Computed values

r2SCAN gives an O atom (bonded to 3 Ga; 3.00 Å from the defect) at an O vacancy holding one H (charge +1; as H on metal; the missing O was bonded to 2 Ga and 1 Zn; nearest metals Ga at 1.7 Å, Zn at 1.8 Å, Ga at 3.0 Å, Zn at 3.3 Å and Ga at 3.5 Å) in Ga-Zn-O in the amorphous phase (Ga:Zn at. ratio 2:1) (remark: such values missed their lab check; a learned potential made the glass) a ¹⁷O QCC (C_Q) of 4.36 MHz and an EFG asymmetry parameter η of 0.63.